DFT results

[RPBE at r2SCAN's lattice] cubic yttrium oxide, zirconium–aluminum defect pair (Zr_Y–Al_Y), defect charge +2, C1 point symmetry: mean Al–O distance (defect Al to 4 O neighbours) = 1.866 Å